r²SCAN gives Sb interstitial in hydrogenated amorphous silicon nitride (a-SiN:H, 20 at.% H) (q = 0, average of the lowest-energy sites of the cells) (remark: this method missed its lab check; the glass is a bond-switching model) a distance from Sb to its nearest neighbor of 1.92 angstrom.